Simulation summary

CuIn4Pd in I422, no. 97 | r2SCAN | Im ε_inter at ħω = 3 eV 12 | Im ε_inter at ħω = 5 eV 4.3
BCu2S3 in Cc, no. 9 | r2SCAN | elastic stiffness C46 -10.5 GPa
BeCdS2 in P-4m2, no. 115 | r2SCAN | E_above_hull 95 meV/atom | cohesive energy Ec 3.62 eV atom⁻¹ | density 3.99 g/cm^3
V6Mo in R-3 | r2SCAN | volume-normalised absorption cross-section of a small spherical particle in water over 400–700 nm 11 μm²/μm³ | volume-normalised absorption cross-section of a small spherical particle in water over 700–1350 nm 5.2 μm²/μm³